According to PBEsol on HSE06 geometries, a complex of a substitutional Si impurity at the Ga site and a substitutional N impurity at the O site in indium gallium zinc oxide [P2/m, #10] (Ga and Zn ordered in rows, charge +1, spin 1/2, on the O site with 2 Ga and 2 Zn at a mean 2.03 Å, about C1 symmetry, nucleus: Ga with 4 O at 1.86 to 2.15 Å and 1 N at 1.99 Å, 1.99 Å from the atom with the most spin) (remark: the isotropic part lacks core polarization) has an isotropic ⁶⁹Ga hyperfine coupling a of -89.7 MHz and an axial ⁶⁹Ga hyperfine coupling b (A∥ = a + 2b) of -1.05 MHz.
According to HSE06, a complex of a N monovacancy and a substitutional As impurity at the N site in wurtzite gallium mononitride (charge 0, spin 1/2, about Cs symmetry, nucleus: Ga with 3 N at 1.94 to 1.99 Å, with the most spin, mean of 2 alike) (remark: the isotropic part lacks core polarization) has an isotropic ⁶⁹Ga hyperfine coupling a of 751 MHz and an axial ⁶⁹Ga hyperfine coupling b (A∥ = a + 2b) of 37.2 MHz.
According to PBEsol on HSE06 geometries, a complex of a Ga monovacancy and a substitutional F impurity at the O site in β-gallium sesquioxide (charge -1, spin 1/2, on the Ga site with 4 O at a mean 1.84 Å and the O site with 3 Ga at a mean 1.91 Å, about Cs symmetry, nucleus: Ga with 4 O at 1.82 to 1.86 Å, 4.28 Å from the atom with the most spin) (remark: the isotropic part lacks core polarization) has an isotropic ⁶⁹Ga hyperfine coupling a of -7.59 MHz and an axial ⁶⁹Ga hyperfine coupling b (A∥ = a + 2b) of 0.49 MHz.